Computed values

alpha-quartz SiO₂, As substituting for Si neighboring an O-site vacancy (As_Si–V_O), charge 0, spin 1/2, about C1 symmetry, nucleus: O with 2 Si at 1.62 Å, 1.62 Å from the atom with the most spin, the lower in isotropic coupling's size of 2 such by r2SCAN on HSE06 geometries (remark: in a test radical the isotropic part was over 25% off the all-electron value) -> isotropic ¹⁷O hyperfine coupling a -54.3 MHz, axial ¹⁷O hyperfine coupling b (A∥ = a + 2b) -9.18 MHz